Computed values

GGA-PBE run on ZrCoH3 (100) (#63), 7.1 Å thick film finished: work function Φ = 3.7 eV
DFT-LDA run on NiCuAl2 (#123) finished: N(E) within ~0.2 eV of E_F = 0.222 states/eV per atom
DFT-LDA run on IrInBi (110) (#216), 6.8 Å thick film finished: N(E) within ~0.2 eV of E_F = 0.647 states/eV per atom
GGA-PBEsol run on SnCSi (P3m1), neutral C vacancy (next to 1 Si), 24-atom cell finished: largest host-atom relaxation distance = 0.538 Å
GGA-PBE run on Hf3ZrN4 (Imm2) finished: N(E) within ~0.4 eV of E_F = 0.237 states/eV per atom
MACE-MPA-0 (machine-learned potential) run on antiferrodistortive SrTiO3 (100), 5.6 Å thick film finished: E_surf = 0.8 J/m^2
SevenNet-l3i5 (machine-learned potential) run on Sc2InAl2N5 (C2/m) finished: lowest ω_opt(Γ) (< 0 if imaginary) = -74.65 cm⁻¹
GGA-PBE run on SrPtAs (11-20) (#194), 10.7 Å thick film finished: N(E) within ~0.4 eV of E_F = 0.603 states/eV per atom
GGA-PBE run on ilmenite-type LiTaO3 (0001) (#148), 14.5 Å thick film finished: electron affinity (EA) = 2.2 eV
r2SCAN meta-GGA run on TiNb3C2N2 (11-20) (#187), 7.6 Å thick film finished: N(E) within ~0.2 eV of E_F = 0.576 states/eV per atom
GGA-PBEsol run on MoOs (P-6m2), (11-20) surface, 5.5 Å film finished: E_surf = 3.3 J/m^2
AM05 run on Ti4C3N (Pm-3m) finished: N(E) within ~0.4 eV of E_F = 0.227 states/eV per atom, modulus of rigidity (Hill average) = 208.0 GPa, VRH-averaged elastic modulus E = 498.9 GPa, TiN–TiC mixing energy (Fm-3m endmembers as reference) = -33.73 meV atom⁻¹, ν_VRH = 0.199, polycrystalline P-wave velocity = 10.35 km s⁻¹